compound & symmetry & case & functional & result \\
\hline
InAl3O6 & R3 & -1.5% biaxial strain in the (10-10) plane & PBE & theoretical band-gap energy 3.58 eV \\
InGa3TeSe3 & P3m1 & +1% uniaxial strain along [11-20] & PBE+D3(BJ) & strain energy 0.473 meV/atom; σ_uniaxial (tensile > 0) 0.613 GPa \\
ordered Co₂Ge₀.₅Sn₀.₅ & P-6m2, hexagonal & - & PBE & net magnetic moment μ 0.34 μB/atom \\
ZnSnO₂ & Imma, orthorhombic & - & PBE+D3(BJ) & ρ 5.337 g/cm³; average nearest-neighbor distance 2.076 Å; cell parameter a 5.509 Å; cell parameter along the b axis 5.585 Å; unit-cell parameter c 8.740 Å; average nearest-neighbor distance at the 4-coordinate Zn site 2.022 Å \\